First-principles data

PET-OMAD-S (machine-learned potential) run on orthorhombic IrAl₅ (No. 47), +2.4% biaxial strain in the (010) plane, other dimensions held (remark: without LO-TO splitting) finished: highest zone-center phonon frequency = 381 cm-1
PET-OMat-S (machine-learned potential) run on orthorhombic Ge₅Si₂C (No. 35) (remark: without LO-TO splitting) finished: highest zone-center phonon frequency = 573 cm-1
DFT-LDA run on Ba2CdO3 (P-3m1) finished: mean electron effective mass = 0.33 m_e
hybrid DFT (HSE06) run on rhombohedral ordered In₀.₁₂₅Ga₀.₃₇₅Al₀.₅As (No. 160), on the lattice of InGa3Al4P8 finished: theoretical band gap = 1.39 eV
MACE-MPA-0 (machine-learned potential) run on tetragonal Y₂CuGa (No. 123) finished: formation energy = -0.44 eV/atom
DFT (PBEsol) run on tetragonal Mg₃Zn₃S₄Se₂ (No. 99) finished: theoretical smallest direct gap = 0.849 eV
DFT (PBEsol) run on cubic NaLi₃TiS₄ (No. 215) finished: hole mass (harmonic mean over directions) = 1.774 m_e, shear modulus (Hill average) = 8.27 GPa, Young's modulus (Hill average) = 22.27 GPa, elastic constant C11 = 48.08 GPa, elastic constant C12 = 12.35 GPa
optB88-vdW run on NiAs-type AlAs (No. 194) finished: density of states within about 0.2 eV of the Fermi level = 0.229 states/eV per atom, mean Fermi velocity = 5.972 10⁵ m/s
r2SCAN-L run on trigonal Fe₇Al₂ (No. 164), +1.2% biaxial strain in the (0001) plane finished: density of states within about 0.2 eV of the Fermi level = 0.612 states/eV per atom, spin polarisation near the Fermi level = -24.50 %, largest spin moment on one atom = 2.446 μB, energy relative to the unstrained cell = 2.679 meV/atom, mean in-plane stress, positive in tension = 4.387 GPa
DFT (r2SCAN) run on trigonal ordered Ga₀.₅In₀.₅AlO₃ (No. 164) finished: hole mass (harmonic mean over directions) = 1.499 m_e
hybrid DFT (HSE06) run on trigonal ZnO (No. 156) finished: lattice constant a = 3.238 Å, lattice constant c = 13.14 Å, density = 5.661 g/cm³, mean distance to the nearest neighbour = 1.978 Å, shortest distance from Zn to its first shell of neighbours = 1.977 Å, longest distance from Zn to its first shell of neighbours = 1.984 Å; vs experiment: ZnO (phase not stated): density = 5.68 g/cm³ (single crystal, hexagonal, class 6mm)
r2SCAN+rVV10 run on tetragonal RuRh₂Pt (No. 119), +1% uniaxial strain along [001] finished: volume = 14.0 Å³/atom
rigid-ion Morse (force field) run on Ruddlesden–Popper Sr₃Ti₂O₇, -0.8% biaxial strain in the (001) plane finished: energy relative to the unstrained cell = 1.132 meV/atom, mean in-plane stress, positive in tension = -1.768 GPa
DFT (PBEsol) run on tetragonal SrMg₆Y (No. 123) finished: phonon-limited resistivity at 300 K = 22.3 μΩ cm
DFT (r2SCAN) run on rhombohedral LuLiSTe (No. 166) finished: formation energy = -1.71 eV/atom
DFT (r2SCAN) run on trigonal LaInCN₂O₂ (No. 156), on the lattice of LaYCN2O2 (remark: without LO-TO splitting) finished: highest zone-center phonon frequency = 2068 cm-1
PBEsol+DMFT run on rhombohedral VSnO₂ (No. 166) finished: largest lasting moment of a d shell in the paramagnet = 1.970 μB, largest instantaneous moment of a d shell = 2.182 μB
MS1 run on rhombohedral K₃Sc₂AlSb₃H₃ (No. 146) finished: volume = 29.2 Å³/atom
DFT (PBEsol) run on tetragonal RbAlSe₂ (No. 140) finished: shear modulus (Hill average) = 15.35 GPa, Young's modulus (Hill average) = 38.31 GPa, elastic constant C11 = 43.01 GPa, elastic constant C12 = 12.78 GPa, elastic constant C13 = 9.18 GPa
MACE-MPA-0+D3(BJ) (machine-learned potential) run on monoclinic KSbO₂ (No. 15) (remark: doubtful: it relaxed to a cell whose proportions differ from the given one's by over 8%) finished: volume = 18.3 Å³/atom
DFT (PBEsol) run on trigonal AgCuAl (No. 164) finished: lowest optical phonon at the zone centre (negative if imaginary) = 70.82 cm⁻¹
PBEsol+U run on tetragonal Cd₃Mn₂SeTe₄ (No. 119) (remark: not the ground state) finished: mean electron effective mass = 0.06 m_e
PET-OMat-S (machine-learned potential) run on Ca3MgCu2 (P4/mmm) finished: volume = 25.3 Å³/atom
HSE06+D3 run on trigonal Sr₂CdI₆ (No. 162), at 1.5 GPa (remark: without LO-TO splitting) finished: highest zone-center phonon frequency = 148 cm-1